Computed values

According to DFT-r2SCAN, Ni2Ba3O5 [#71] has a density of states within about 0.2 eV of the Fermi energy of 0.351 states/eV per atom, an electron spin polarization in an energy window around EF of -59.11 % and a maximum site-projected spin moment of 0.497 Bohr magnetons.

According to DFT (LDA), AuV [#11] (remark: doubtful: the k-mesh, or the interpolation on it, may be too coarse) has a density of states within about 0.2 eV of the Fermi energy of 0.793 states/eV per atom.

At the DFT-r2SCAN level, Hf3VCo4 [P4/mmm] (-2% biaxial strain in the (001) plane) shows a density of states within about 0.2 eV of the Fermi energy of 0.435 states/eV per atom, an electron spin polarization in an energy window around EF of 65.66 % and a maximum site-projected spin moment of 1.437 Bohr magnetons.

At the DFT-r2SCAN level, In2CoIr [#123] shows a density of states within about 0.2 eV of the Fermi energy of 0.343 states/eV per atom, a mean carrier speed at the Fermi energy of 5.456 10⁵ m/s, an electron spin polarization in an energy window around EF of -15.27 % and a maximum site-projected spin moment of 1.185 Bohr magnetons.

At the DFT-r2SCAN level, In5RhSc [#123] (+1% [100] uniaxial strain) shows a density of states within about 0.2 eV of the Fermi energy of 0.305 states/eV per atom, an E_strained − E_unstrained of 0.762 meV atom⁻¹ and a uniaxial tensile stress (negative in compression) of 1.171 GPa.

According to mBEEF, La6GePb2 [#38] (in the La6GeSb2 lattice) has a density of states within about 0.2 eV of the Fermi energy of 0.800 states/eV per atom.

At the HISS+SOC level, WP [#109] shows a density of states within about 0.2 eV of the Fermi energy of 0.389 states/eV per atom and a mean carrier speed at the Fermi energy of 5.972 10⁵ m/s.

According to DFT-PBEsol, NbMnIrAl [F-43m] has a density of states within about 0.2 eV of the Fermi energy of 0.122 states/eV per atom, a VRH shear modulus G of 116.2 GPa, an E_Hill of 301.0 GPa, a second-order elastic constant C11 of 399.6 GPa, a second-order elastic constant C12 of 167.6 GPa and a second-order elastic constant C44 of 116.3 GPa.

According to DFT (LDA), Ni3FeS4 [#215] ((001) in-plane biaxial strain of +1%) has a density of states within about 0.2 eV of the Fermi energy of 0.602 states/eV per atom, an electron spin polarization in an energy window around EF of 46.01 % and a maximum site-projected spin moment of 0.640 Bohr magnetons.

At the r²SCAN+rVV10 level, VMo2Se6 [#12] shows a density of states within about 0.2 eV of the Fermi energy of 0.366 states/eV per atom, an electron spin polarization in an energy window around EF of 36.70 % and a maximum site-projected spin moment of 1.043 Bohr magnetons.

At the DFT-r2SCAN level, HgPbTe2 [#123] shows a density of states within about 0.2 eV of the Fermi energy of 0.498 states/eV per atom.

According to SCAN+rVV10, NiPdTa2Si4 [#6] has a density of states within about 0.2 eV of the Fermi energy of 0.342 states/eV per atom.

According to TM, PtCu3Al [Imm2] has a density of states within about 0.2 eV of the Fermi energy of 0.314 states/eV per atom.

At the rev-vdW-DF2+SOC level, Au5Co [#123] shows a density of states within about 0.2 eV of the Fermi energy of 0.713 states/eV per atom, a maximum site-projected spin moment of 1.716 Bohr magnetons and a maximum absolute local orbital moment of 0.061 Bohr magnetons.

According to DFT-HSE06, SnInCa [#194] (at a pressure of 2 GPa) has a density of states within about 0.2 eV of the Fermi energy of 0.251 states/eV per atom.

According to vdW-DF-C09, Al3Au5 [#65] has a density of states within about 0.2 eV of the Fermi energy of 0.260 states/eV per atom.

At the DFT-PBEsol level, H2V2O5 [#12] (+2.4% biaxial strain in (001), no Poisson relaxation) shows a density of states within about 0.2 eV of the Fermi energy of 0.340 states/eV per atom, an electron spin polarization in an energy window around EF of 99.64 %, a maximum site-projected spin moment of 1.011 Bohr magnetons, an E_strained − E_unstrained of 9.620 meV atom⁻¹ and a mean biaxial stress (tension positive) of 7.356 GPa.

At the DFT-r2SCAN level, Zn3AuCd2 [#166] shows a density of states within about 0.2 eV of the Fermi energy of 0.246 states/eV per atom.

According to DFT (LDA), Co2MgSi [#225] has a density of states within about 0.2 eV of the Fermi energy of 0.513 states/eV per atom and a mean carrier speed at the Fermi energy of 2.860 10⁵ m/s.

According to DFT-HSE06, CuLiRbSe2 [#119] has a density of states within about 0.2 eV of the Fermi energy of 0.409 states/eV per atom.

According to vdW-DF-cx, Cu3CoSc4 [#123] has a density of states within about 0.2 eV of the Fermi energy of 0.763 states/eV per atom, an electron spin polarization in an energy window around EF of -2.69 % and a maximum site-projected spin moment of 0.315 Bohr magnetons.

According to DFT-r2SCAN, Zn3Co2Ti [#65] (in the MnCo2Zn3 lattice) has a density of states within about 0.2 eV of the Fermi energy of 0.749 states/eV per atom.

At the DFT-HSE06 level, AlB2-type NbB2 shows a density of states within about 0.2 eV of the Fermi energy of 0.289 states/eV per atom, a mean carrier speed at the Fermi energy of 9.655 10⁵ m/s, a VRH shear modulus G of 218.8 GPa, an E_Hill of 531.2 GPa, a second-order elastic constant C11 of 629.5 GPa and a second-order elastic constant C12 of 122.7 GPa. Measurements on it find a Young's modulus of 630 GPa.

According to DFT-PBEsol, AgOsSc2 [#123] has a density of states within about 0.2 eV of the Fermi energy of 0.478 states/eV per atom and a mean carrier speed at the Fermi energy of 5.357 10⁵ m/s.